{"compound": "TS of water-induced Mo–O bond cleavage in MoO2(OH)–OMoO2OH, a MoO3 cluster model, in aqueous solution", "system": "no further explicit waters, etchant at 1 mol/L, hydrolysis; at this point: Mo-O breaks", "method": "ωB97M-V/SMD//B3LYP-D4", "Wiberg bond order between the central Mo and the leaving O": 0.03, "IAO net charge q(Mo) of the central atom [e]": 1.95, "charge of the departing O atom in the intrinsic atomic orbital basis [e]": -0.78}